Relaxed structures from a DFT study of interstitial H near the interface of Si3N4 on the polar faces of Al0.25Ga0.75N

They can include metastable forms and reference structures, such as a clean host or a free molecule. Learned potentials proposed many of the starting structures, and made any amorphous part.

A periodic cell (Al40Ga110H43N292Si100, net moment 1 μB), relaxed in HSE06:
585
Lattice="11.0371 11.4701 0 -11.9201 11.4701 0 -0.3003 -0.2072 23.7841" pbc="T T T"
H -4.168 10.336 0.023
H 7.275 10.334 0.021
N 0.032 6.636 0.542
N -1.707 12.673 0.513
N 9.77 12.669 0.474
N -0.368 18.099 0.543
N -2.688 15.854 0.637
N -2.293 4.407 0.68
N 0.755 3.526 0.835
N -0.911 9.693 0.835
N -7.168 11.081 0.763
N 4.32 11.08 0.775
N 6.575 13.448 0.81
N -4.926 13.453 0.828
N -8.086 14.2 0.802
N 3.448 14.183 0.846
N -5.913 16.536 0.776
N 5.673 16.501 0.767
N 1.695 20.369 0.847
N -1.348 21.143 0.824
N 3.051 5.819 0.897
N -3.169 7.379 0.92
N -6.22 8.052 0.917
N 5.234 8.062 0.922
N 2.125 8.911 0.854
N 0.422 15.007 0.9
N -3.609 18.837 0.895
N -4 10.43 1.012
N 7.477 10.419 1.006
N -10.277 11.883 0.96
N 1.212 11.901 0.965
N 2.694 17.283 0.982
Ga -3.171 13.982 1.223
Ga 8.322 13.962 1.247
Ga -1.351 7.875 1.339
Al -2.225 10.984 1.335
Al 9.26 10.961 1.311
Ga -4.085 17.015 1.333
Ga -1.769 19.311 1.32
Al 0.408 1.668 1.353
Ga -0.531 4.871 1.397
Ga -3.629 5.578 1.445
Ga 1.707 7.114 1.425
Al 0.838 10.213 1.43
Ga -5.381 11.75 1.424
Ga 6.11 11.747 1.431
Ga -8.547 12.361 1.419
Ga 2.943 12.375 1.44
Al -0.012 13.169 1.377
Ga -6.223 14.686 1.354
Ga 5.283 14.666 1.412
Ga -0.93 16.332 1.389
Ga 1.37 18.518 1.382
Al 0.405 21.652 1.418
Ga 2.555 4.02 1.476
Al 4.788 6.309 1.48
Ga -4.484 8.644 1.546
Ga 7.004 8.626 1.535
Ga -7.569 9.335 1.494
Ga 3.905 9.357 1.508
Ga 2.21 15.57 1.502
Al 4.352 17.749 1.462
N -2.244 10.941 3.248
N 9.234 10.935 3.231
N -3.121 13.989 3.246
N 0.368 1.762 3.269
N -2.672 2.516 3.257
N -0.506 4.85 3.309
N -1.367 7.846 3.298
N 0.867 10.077 3.334
N -0.071 13.23 3.289
N -6.261 14.797 3.336
N -0.943 16.316 3.307
N -4.099 17.013 3.302
N -1.812 19.307 3.284
N 0.426 21.545 3.328
N 2.583 4.084 3.387
N -3.638 5.551 3.369
N -6.631 6.336 3.384
N 4.778 6.334 3.366
N 1.746 7.104 3.369
N 6.946 8.606 3.444
N -7.573 9.327 3.421
N 3.896 9.329 3.428
N -5.39 11.675 3.374
N 6.094 11.675 3.378
N -8.422 12.436 3.37
N 3.063 12.43 3.39
N 5.242 14.795 3.369
N 2.166 15.53 3.44
N 1.305 18.583 3.379
N -4.519 8.619 3.455
Ga -1.372 1.238 3.941
Ga -0.929 9.656 3.94
Ga -10.225 11.915 3.909
Ga 1.256 11.925 3.925
Ga -1.817 12.724 3.942
Ga -4.917 13.491 3.905
Ga 6.572 13.482 3.935
Ga -2.718 15.765 3.924
Al -5.827 16.526 3.939
Al 2.619 17.308 3.932
Ga -3.586 18.795 3.949
Ga -1.368 21.11 3.924
Ga 0.802 3.522 3.967
Ga -2.271 4.286 3.956
Al 3.035 5.831 3.988
Ga -0.042 6.607 4.003
Ga -3.144 7.347 3.983
Al -6.253 8.086 4.018
Al 5.214 8.089 4.015
Al 2.144 8.866 4.008
Ga -4.021 10.442 3.974
Ga 7.461 10.429 3.967
Ga -7.129 11.149 4.032
Ga 4.354 11.152 4.044
Ga -8 14.227 3.981
Ga 3.484 14.226 4.006
Ga 0.378 14.999 3.968
Al 5.662 16.53 3.983
Ga -0.466 18.077 3.987
Al 1.705 20.325 3.997
N -5.814 16.522 5.832
N -1.376 1.225 5.893
N 0.781 3.546 5.915
N -2.22 4.3 5.903
N -5.363 5.044 5.867
N 2.995 5.844 5.875
N -0.026 6.561 5.944
N -3.138 7.362 5.917
N -6.28 8.133 5.896
N 5.193 8.128 5.89
N 2.165 8.849 5.901
N -9.31 8.854 5.898
N -0.939 9.653 5.887
N -4.052 10.459 5.924
N 7.428 10.452 5.918
N -10.222 11.932 5.884
N 1.26 11.932 5.896
N -1.818 12.702 5.895
N -4.931 13.434 5.887
N 6.555 13.426 5.906
N -8.027 14.227 5.919
N 3.465 14.219 5.944
N 0.341 15.018 5.923
N -2.667 15.776 5.883
N 2.567 17.319 5.857
N -0.468 18.03 5.939
N -3.583 18.827 5.892
N -1.381 21.12 5.877
N -7.109 11.134 5.982
N 4.374 11.128 5.991
Ga -2.71 2.496 6.516
Ga 2.57 4.044 6.535
Al -0.492 4.801 6.527
Ga -3.599 5.559 6.503
Ga -6.697 6.324 6.521
Ga 4.785 6.322 6.52
Al 1.719 7.1 6.511
Ga -1.365 7.879 6.54
Ga -4.499 8.649 6.508
Ga 6.984 8.64 6.497
Al -7.581 9.367 6.522
Al 3.898 9.365 6.528
Ga -10.644 10.145 6.544
Ga -2.265 10.923 6.544
Ga 9.216 10.913 6.542
Al -5.37 11.69 6.525
Al 6.114 11.681 6.535
Ga -3.157 13.975 6.5
Ga -6.247 14.734 6.517
Ga 5.237 14.729 6.541
Ga 2.135 15.525 6.524
Al -0.936 16.274 6.516
Ga -4.044 17.029 6.484
Al 1.284 18.566 6.491
Ga -1.807 19.341 6.524
Ga 0.389 1.734 6.555
Ga 0.833 10.151 6.554
Ga -8.465 12.436 6.558
Ga 3.017 12.435 6.572
Ga -0.052 13.212 6.557
N -0.485 4.79 8.419
N -3.648 5.552 8.436
N 1.723 7.1 8.39
N -4.532 8.627 8.45
N 6.946 8.625 8.441
N -7.556 9.329 8.411
N 3.921 9.329 8.414
N -5.383 11.689 8.43
N 6.099 11.684 8.437
N -3.164 13.975 8.444
N -0.93 16.261 8.414
N -4.096 17.025 8.421
N 1.284 18.566 8.381
N 0.418 1.7 8.523
N -2.718 2.5 8.456
N 2.61 4.008 8.485
N -6.649 6.315 8.478
N 4.827 6.317 8.472
N -1.373 7.912 8.477
N -10.633 10.19 8.517
N 0.846 10.192 8.522
N -2.266 10.917 8.494
N 9.213 10.912 8.493
N -8.497 12.473 8.518
N 2.983 12.47 8.53
N -0.024 13.172 8.527
N -6.29 14.758 8.476
N 5.195 14.753 8.496
N 2.172 15.479 8.485
N -1.818 19.38 8.467
Ga -2.279 4.308 9.033
Ga -0.042 6.602 9.032
Ga -3.166 7.359 9.018
Al -6.256 8.09 9.03
Al 5.224 8.092 9.028
Ga -2.723 15.782 9.021
Al -5.813 16.503 9.046
Ga -0.483 18.074 9.021
Ga -3.607 18.829 9.014
Ga -1.389 1.232 9.11
Ga 0.841 3.513 9.134
Al -5.37 5.032 9.055
Ga 3.021 5.817 9.091
Ga -9.325 8.857 9.109
Ga 2.153 8.862 9.118
Ga -4.052 10.411 9.082
Ga 7.429 10.405 9.086
Ga -7.168 11.134 9.057
Ga 4.313 11.134 9.068
Ga -1.834 12.71 9.104
Ga -4.939 13.473 9.082
Ga 6.543 13.466 9.096
Al -8.02 14.228 9.099
Al 3.458 14.229 9.105
Ga 0.402 14.988 9.128
Ga 2.58 17.286 9.091
Ga -0.92 9.696 9.194
Al -10.202 11.922 9.164
Al 1.276 11.926 9.169
Ga -1.361 21.16 9.191
N -5.352 4.996 10.946
N -3.139 7.377 10.924
N -6.271 8.083 10.915
N 5.208 8.089 10.913
N -2.73 15.784 10.945
N -5.797 16.471 10.937
N -0.466 18.114 10.944
N -3.583 18.851 10.922
N -2.284 4.308 10.955
N 2.959 5.845 11.031
N -0.023 6.64 10.951
N -4.05 10.41 11.043
N 7.43 10.407 11.049
N -7.217 11.045 10.995
N 4.265 11.047 11.005
N -1.856 12.768 11.047
N -8.02 14.236 10.995
N 3.461 14.233 11.002
N 2.518 17.312 11.038
N -1.411 1.29 11.052
N 0.815 3.494 11.125
N -9.304 8.804 11.076
N 2.172 8.812 11.082
N -10.234 11.919 11.085
N 1.241 11.923 11.088
N 6.597 13.446 11.065
N -4.885 13.454 11.053
N 0.375 14.969 11.126
N -0.927 9.755 11.209
N -1.365 21.22 11.21
Ga -0.513 4.863 11.53
Ga 4.779 6.275 11.549
Ga -0.958 16.338 11.518
Al 0.353 1.703 11.646
Al -2.692 2.574 11.581
Ga -3.62 5.616 11.584
Ga -6.699 6.267 11.557
Ga -1.386 7.9 11.603
Ga -4.5 8.593 11.561
Ga 6.979 8.593 11.57
Al -7.556 9.263 11.601
Al 3.922 9.267 11.603
Ga -5.458 11.639 11.579
Ga 6.024 11.633 11.598
Al -0.092 13.18 11.64
Al -3.138 14.051 11.572
Ga -6.255 14.7 11.627
Ga 5.228 14.694 11.631
Ga -4.066 17.089 11.577
Ga -1.83 19.368 11.61
Al 1.663 7.074 11.677
Ga -8.445 12.436 11.696
Ga 3.031 12.436 11.705
Al 1.219 18.541 11.676
Ga 2.599 4.059 11.773
Ga -2.352 11.03 11.751
Ga 9.129 11.023 11.759
Ga 2.163 15.527 11.78
Ga -10.538 10.115 11.868
Ga 0.932 10.123 11.873
H 0.24 1.494 13.223
H -0.212 12.969 13.219
H -8.206 12.595 13.278
H 3.254 12.581 13.287
N -2.537 2.936 13.388
N 4.998 6.114 13.44
N -4.51 8.264 13.443
N -5.829 11.493 13.407
N 5.655 11.483 13.431
N -2.979 14.419 13.38
N -1.137 16.674 13.442
N -0.688 5.197 13.454
N -3.406 5.759 13.496
N -6.471 6.092 13.452
N 1.373 7.169 13.542
N -1.503 7.812 13.491
N 6.963 8.277 13.457
N -3.86 17.235 13.49
N 0.928 18.622 13.549
N -1.951 19.281 13.504
N 2.93 4.297 13.643
N -7.434 8.678 13.551
N 4.035 8.701 13.55
N -6.363 14.614 13.72
N 5.134 14.596 13.732
N 2.518 15.737 13.655
N -9.915 9.827 13.812
N 1.534 9.848 13.825
N -2.903 11.48 13.801
N 8.576 11.464 13.811
H -0.024 4.533 13.88
Si -2.33 4.558 13.932
H -7.23 9.608 13.948
H 4.246 9.63 13.945
H 6.105 14.847 13.946
H -5.396 14.869 13.944
Si -2.778 16.042 13.923
H -0.467 16.01 13.857
Si -3.096 7.402 14.004
Si -6 7.604 14.036
Si 5.465 7.621 14.043
Si -3.547 18.874 14.017
Si -0.23 6.842 14.111
Si -0.678 18.308 14.121
Si -7.391 16.137 14.197
Si 4.116 16.11 14.215
H 0.443 2.637 14.304
Si 2.355 8.366 14.31
H 0.018 14.12 14.267
Si 1.927 19.808 14.313
H -2.169 10.989 14.36
H 9.317 10.972 14.363
Si -6.332 12.816 14.438
Si -4.531 11.193 14.472
Si 6.954 11.176 14.498
Si 5.172 12.812 14.462
Si -3.092 13.2 14.561
Si 8.399 13.185 14.572
N 0.544 3.385 14.998
N 0.117 14.861 14.97
Si 2.16 3.911 15.112
Si -10.59 10.595 15.113
Si 0.866 10.614 15.131
N -4.67 12.857 15.133
Si 1.738 15.369 15.116
N 6.822 12.846 15.158
N -10.403 12.265 15.394
N 1.066 12.286 15.4
N -1.259 22.112 15.529
N -2.278 4.309 15.598
N -0.836 10.679 15.556
N -2.704 15.803 15.59
N -5.8 7.64 15.745
N -3.028 7.851 15.708
N -7.285 11.919 15.731
N -8.567 14.213 15.667
N 2.922 14.206 15.712
N -3.485 19.288 15.729
N -1.38 1.83 15.773
N 5.65 7.659 15.755
N -4.907 10.163 15.753
N 6.582 10.165 15.797
N 4.216 11.942 15.773
N -1.84 13.327 15.781
N -0.408 6.791 15.86
N -7.246 16.331 15.92
N 4.269 16.287 15.947
N -0.853 18.236 15.878
Si -0.864 3.452 16.023
N -8.688 8.025 15.999
N 2.768 8.088 15.993
Si -1.29 14.942 15.983
Si -0.102 0.794 16.143
Si -8.9 12.658 16.138
H -2.439 5.099 16.206
N 1.924 5.263 16.237
Si -0.555 12.302 16.153
Si 2.578 12.647 16.152
H -2.893 16.57 16.22
N 1.516 16.72 16.242
Si -4.459 8.583 16.28
Si 7.01 8.567 16.307
Si -1.69 7.584 16.747
Si -7.12 7.917 16.732
Si 4.329 7.944 16.744
N -10.215 9.995 16.741
Si -6.23 10.845 16.736
N 1.242 10.047 16.778
Si 5.264 10.86 16.786
Si -7.404 14.833 16.79
Si 4.096 14.799 16.844
Si -2.156 19.007 16.783
H -5.518 13.531 16.862
H 5.977 13.514 16.931
Si 3.418 5.41 17.049
Si 0.475 5.759 16.996
Si 0.071 17.232 16.998
Si 3.007 16.851 17.053
Si -0.827 21.643 17.144
Si -0.41 10.227 17.175
N -7.252 9.561 17.346
Si -8.979 9.152 17.438
Si 2.48 9.178 17.45
N 4.213 9.591 17.376
N -0.79 15.637 17.438
N -0.418 4.213 17.466
N -6.276 13.807 17.486
N 5.251 13.815 17.585
H -4.693 6.032 17.701
N -1.22 8.929 17.789
N -9.311 12.835 17.791
N 2.152 12.82 17.8
H -5.141 17.431 17.776
N -1.641 20.362 17.794
N -0.148 0.293 17.859
N -2.102 6.425 17.932
N 3.965 6.743 17.942
N -0.652 11.83 17.888
N 3.616 18.163 17.943
N 3.493 4.012 18.016
N 7.065 8.742 18.019
N -4.413 8.765 17.997
N -5.134 11.563 17.991
N 6.41 11.571 18.042
N -2.554 17.863 17.989
N 3.059 15.466 18.062
H -9.901 12.117 18.181
H 1.623 12.073 18.219
H -2.953 13.556 18.288
N 0.549 6.78 18.417
N 0.164 18.219 18.433
H 8.336 13.596 18.482
Si -3.566 5.984 18.646
Si 7.368 10.329 18.743
Si -4.151 10.362 18.719
Si -4.034 17.332 18.741
Si -9.145 14.201 18.815
Si 2.248 14.192 18.811
Si -1.415 3.882 18.904
Si -6.148 12.718 18.923
Si -1.763 15.403 18.855
N -1.818 2.199 18.979
Si 5.476 12.734 19.016
N -3.458 15.771 19.057
N -3.115 4.427 19.199
Si -0.938 6.49 19.215
N -9.357 8.846 19.18
N 2.081 8.862 19.189
N -2.416 13.651 19.159
Si -1.352 17.988 19.232
Si -1.107 0.67 19.276
N -2.528 10.65 19.38
N 8.982 10.661 19.364
Si -1.566 12.105 19.365
Si -1.39 9.28 19.494
Si -1.803 20.761 19.497
Si -4.979 8.124 19.564
Si 6.505 8.072 19.591
Si 4.179 6.307 19.682
Si 3.842 17.742 19.663
Si 1.526 7.302 19.776
N -6.987 11.312 19.775
N 4.556 11.389 19.819
N 0.882 14.501 19.848
Si 1.173 18.74 19.785
N 1.425 3.045 19.869
N -0.531 4.962 19.932
N -7.86 13.743 19.865
N -0.932 16.448 19.931
N 3.398 13.751 19.983
N 4.996 16.367 20.023
N 2.455 5.906 20.111
N -3.986 6.856 20.098
N -6.583 7.913 20.116
N 4.87 7.954 20.107
N -5.429 13.823 20.051
N -6.724 16.532 20.097
N 2.138 17.332 20.113
N -4.403 18.29 20.144
N -1.588 7.754 20.168
N -4.842 9.749 20.17
N 6.664 9.715 20.187
N 5.976 13.944 20.226
Si -3.957 14.601 20.212
N -2 19.243 20.191
Si -4.358 4.042 20.294
N -0.037 9.892 20.432
Si -9.732 10.075 20.423
Si 1.719 10.067 20.439
N -9.742 11.816 20.359
N 1.714 11.791 20.386
N -0.443 21.375 20.422
Si 1.159 4.681 20.459
Si -6.771 14.932 20.53
Si 0.735 16.137 20.492
Si -8.097 12.225 20.623
Si 4.476 14.829 20.611
Si -6.71 9.715 20.653
Si 4.801 9.715 20.651
Si 3.357 12.189 20.669
Si 1.157 1.606 20.907
Si 0.719 13.082 20.936
H -0.806 22.177 20.947
N -0.468 0.947 20.991
H -0.397 10.683 20.975
N -0.905 12.391 21.022
Si -2.796 7.367 21.317
Si -3.201 18.8 21.336
H -0.273 19.688 21.344
N 0.667 7.4 21.434
H 0.113 8.254 21.405
N 0.283 18.837 21.398
N -8.346 9.848 21.549
N 3.148 9.888 21.532
Si 7.29 10.049 21.777
Si -4.207 10.095 21.765
N -3.93 15.002 21.79
N -4.111 4.313 22.033
N -3.497 11.74 22.047
N 7.96 11.717 22.029
N 0.796 4.844 22.199
N -1.934 6.022 22.218
N -3.277 8.733 22.177
N 8.231 8.707 22.198
N -7.334 15.042 22.221
N 0.433 16.323 22.209
N -2.314 17.457 22.211
N -5.941 10.141 22.251
N 5.553 10.115 22.267
H -4.291 12.314 22.349
H 7.151 12.262 22.342
N -7.832 12.397 22.308
N 3.701 12.401 22.336
N 4.113 15.11 22.271
H -5.346 17.055 22.252
Si -1.649 1.243 22.371
N 1.68 2.292 22.408
N -1.353 3.031 22.386
H -5.981 6.14 22.393
Si -2.045 12.739 22.435
N 1.35 13.765 22.405
Si -0.181 6.246 22.487
N -1.488 14.442 22.482
Si -0.562 17.705 22.5
Si -2.725 15.728 22.624
Si -2.509 4.397 22.689
Si -7.427 10.812 22.792
Si 4.083 10.812 22.805
Si 5.351 16.22 22.794
Si -6.603 16.511 22.79
Si 0.379 3.347 22.887
Si -8.459 13.872 22.855
Si 3.063 13.868 22.907
Si 0.12 14.83 22.961
H 1.886 8.692 23.618
H -1.268 9.47 23.597
H 1.467 20.149 23.611
H -1.702 20.915 23.586
H 2.735 5.605 23.658
H -3.524 7.342 23.695
H -6.491 7.896 23.682
H 4.961 7.902 23.685
H -3.952 18.836 23.674
